Calculated properties

r2SCAN and r2SCAN+rVV10 run on monoclinic niobium oxydibromide [C2] finished: electronic part of the relative permittivity (ε_el) = 5.43, lattice contribution to the static dielectric constant = 7.70, optical index n = 2.33, double refraction = 0.562, sub-bandgap reflectance = 0.159, electronic contribution to the polarizability = 13.0 Å³ per formula unit
r2SCAN and r2SCAN+rVV10 run on MoO2F2 [Pmc21] (remark: has imaginary modes) finished: electronic part of the relative permittivity (ε_el) = 2.55, lattice contribution to the static dielectric constant = 1.56, optical index n = 1.60, double refraction = 0.316, sub-bandgap reflectance = 0.053, electronic contribution to the polarizability = 7.99 Å³ per formula unit
HSE06 run on hexagonal La4MnOSe6 [P6_3mc] finished: electronic part of the relative permittivity (ε_el) = 7.32, optical index n = 2.71, double refraction = 0.028, sub-bandgap reflectance = 0.212, electronic contribution to the polarizability = 48.0 Å³ per formula unit
r²SCAN run on cubic H6Mg2Os [Fm-3m] (remark: has imaginary modes) finished: electronic part of the relative permittivity (ε_el) = 4.68, optical index n = 2.16, double refraction = 0.000, sub-bandgap reflectance = 0.135, electronic contribution to the polarizability = 9.64 Å³ per formula unit, maximum polar-mode LO frequency ω_LO = 1927 cm-1
HSE06 run on scheelite-type gadolinium orthovanadate finished: electronic part of the relative permittivity (ε_el) = 4.40, optical index n = 2.10, double refraction = 0.080, sub-bandgap reflectance = 0.126, electronic contribution to the polarizability = 9.27 Å³ per formula unit
r2SCAN+U and HSE06 run on monoclinic Ba3O9VZr2 [C2/m] finished: electronic part of the relative permittivity (ε_el) = 4.70, lattice contribution to the static dielectric constant = 57.0, optical index n = 2.17, double refraction = 0.045, sub-bandgap reflectance = 0.136, electronic contribution to the polarizability = 27.6 Å³ per formula unit
HSE06 run on rhombohedral BiCa2O6Sb [R-3] finished: electronic part of the relative permittivity (ε_el) = 4.29, optical index n = 2.07, double refraction = 0.092, sub-bandgap reflectance = 0.121, electronic contribution to the polarizability = 17.6 Å³ per formula unit
r2SCAN+U and HSE06 run on rhombohedral F6Fe3O6Sb4 [R3m] (remark: has imaginary modes) finished: electronic part of the relative permittivity (ε_el) = 3.29, optical index n = 1.81, double refraction = 0.003, sub-bandgap reflectance = 0.084, electronic contribution to the polarizability = 29.5 Å³ per formula unit, maximum polar-mode LO frequency ω_LO = 780 cm-1
r²SCAN run on orthorhombic indium orthophosphate [Pnma] finished: electronic part of the relative permittivity (ε_el) = 3.02, lattice contribution to the static dielectric constant = 5.86, optical index n = 1.74, double refraction = 0.017, sub-bandgap reflectance = 0.073, electronic contribution to the polarizability = 7.16 Å³ per formula unit; vs measured: InPO4 (orthorhombic, Cmcm): refractive index = 1.608 (least principal value)
r²SCAN run on BaNbSbO6 [P-31c] finished: electronic part of the relative permittivity (ε_el) = 3.68, lattice contribution to the static dielectric constant = 10.7, optical index n = 1.92, double refraction = 0.249, sub-bandgap reflectance = 0.099, electronic contribution to the polarizability = 16.0 Å³ per formula unit
HSE06 run on trigonal O6SrTeZr [P-31c] finished: electronic part of the relative permittivity (ε_el) = 3.26, optical index n = 1.81, double refraction = 0.210, sub-bandgap reflectance = 0.083, electronic contribution to the polarizability = 13.7 Å³ per formula unit
HSE06 run on MgZrN2 [R-3m] finished: electronic part of the relative permittivity (ε_el) = 7.10, optical index n = 2.67, double refraction = 0.359, sub-bandgap reflectance = 0.206, electronic contribution to the polarizability = 7.34 Å³ per formula unit